First-principles data

Q: What does DFT-r2SCAN give for the (11-20) surface of Be<sub>2</sub>YN<sub>2</sub>Br (space group P-6m2, no. 187) (4.7 Å thick layer) (remark: doubtful: it includes the strain energy of another functional's geometry)?
A: The surface energy is 0.25 J/m².

Task: estimate the DFT-PBE result for the (11-20) surface of ordered In<sub>0.6</sub>Al<sub>0.4</sub>P (space group R3m, no. 160) (6.1 Å thick layer).
Answer: surface energy 0.70 J/m²

Q: What does DFT-PBE give for the (101) surface of RhPt (space group P4/mmm, no. 123) (15.8 Å thick layer)?
A: The surface energy is 1.74 J/m².

Task: estimate the r2SCAN+SOC result for the (110) surface of TiMoRe<sub>2</sub> (space group Fm-3m, no. 225) (11.0 Å thick layer) (remark: doubtful: it includes the strain energy of another functional's geometry).
Answer: surface energy 3.27 J/m²

Q: What does DFT-PBEsol give for the (100) surface of Zn3SSe2 (space group Cmc21) (5.9 Å film)?
A: The surface energy is 0.42 J/m².

Task: estimate the MACE-MPA-0 (machine-learned potential) result for the (100) surface of TiWO<sub>5</sub> (space group Pmn2<sub>1</sub>, no. 31) (9.4 Å thick layer).
Answer: surface energy 0.61 J/m²

Task: estimate the DFT-r2SCAN result for the (001) surface of Sc2AlN3 (space group I4/mmm) (19.6 Å film) (remark: doubtful: it includes the strain energy of another functional's geometry).
Answer: surface energy 1.08 J/m²

Task: estimate the PET-OMat-S (machine-learned potential) result for the (101) surface of α-diplatinum silicide (9.8 Å thick layer).
Answer: surface energy 1.27 J/m²

Q: What does DFT (LDA) give for the (001) surface of La<sub>2</sub>SO<sub>6</sub> (space group C2/c, no. 15) (4.0 Å thick layer) (remark: doubtful: it includes the strain energy of another functional's geometry)?
A: The surface energy is 0.90 J/m².

Task: estimate the DFT-PBE result for the (110) surface of orthorhombic tridymite (silicon dioxide) (space group C222<sub>1</sub>, no. 20) (4.4 Å thick layer).
Answer: surface energy 0.55 J/m²
Measurements on SiO2 (phase not stated) find a mean surface energy of 0.287 J/m².

Task: estimate the DFT-PBE result for the (001) surface of titanium mononitride (19.1 Å thick layer).
Answer: surface energy 1.21 J/m²

Q: What does DFT (LDA) give for the (11-20) surface of dititanium carbide (space group R-3m, no. 166) (4.6 Å thick layer)?
A: The surface energy is 3.42 J/m².

Q: What does MACE-MPA-0 (machine-learned potential) give for the (010) surface of ZrNbZn<sub>2</sub> (space group Amm2, no. 38) (9.5 Å thick layer)?
A: The surface energy is 1.50 J/m².

Q: What does AM05 give for the (010) surface of tantala (space group Cmmm, no. 65) (19.4 Å thick layer) (remark: doubtful: it includes the strain energy of another functional's geometry)?
A: The surface energy is 0.59 J/m².

Q: What does SevenNet-l3i5 (machine-learned potential) give for the (10-10) surface of ruthenium metal (9.3 Å thick layer)?
A: The surface energy is 2.83 J/m².

Task: estimate the DFT-PBE result for the (10-10) surface of PdCo<sub>2</sub> (space group P6<sub>3</sub>/mmc, no. 194) (14.5 Å thick layer).
Answer: surface energy 1.85 J/m²